DFT (LDA) run on a 5-layer stack of WS2 in AbA CaC BcB CaC AbA stacking, sites lettered from the bottom, anions in capitals (remark: not checked against measurements) finished: a (fixed at the monolayer value) = 3.131 Å, potential step ΔV (upper minus lower vacuum) = 0.0 mV, OOP 2D polarization (positive when pointing up) = 0.000 pC/m
DFT (LDA) run on parallel-stacked bilayer BN sliding from the Ab Bc to the Ab Ca configuration, at -4% biaxial strain, sites lettered from the bottom, anions in capitals (remark: not checked against measurements) finished: lattice constant (fixed at the monolayer value under this strain) = 2.390 Å, change in the electrostatic potential rise from the vacuum below to the vacuum above = -244.3 mV, 2D switchable OOP polarization (half the absolute change in dipole moment per area) = 1.082 pC/m, interlayer sliding barrier = 3.84 meV per unit cell, interlayer sliding barrier per unit area = 0.777 meV/Å², maximum shear stress along the interlayer sliding path = 280 MPa